| Compound | Space group | Method | Result | experiment |
|---|---|---|---|---|
| tetragonal BiHfLu | I4/mmm | r2SCAN | density 12.39 g/cm³; energy above competing phases 165 meV/atom; cohesive energy 4.77 eV/atom; states at Fermi level 0.80 per eV per atom | - |
| hexagonal BeCu3PtGd | P-6m2 | r2SCAN | density 10.16 g/cm³; energy above competing phases 127 meV/atom; cohesive energy 4.54 eV/atom; states at Fermi level 0.39 per eV per atom | - |
| orthorhombic Re3MoHf2 | Ama2 | r2SCAN | density 16.18 g/cm³; energy above competing phases -3 meV/atom; cohesive energy 7.21 eV/atom; states at Fermi level 0.84 per eV per atom | - |
| hexagonal Bi2Ge2Te5 | P-3m1 | r2SCAN+rVV10 | density 7.13 g/cm³; energy above competing phases 37 meV/atom; cohesive energy 3.01 eV/atom | density = 7.28 g/cm³ (trigonal, 87 K, from X-ray cell) |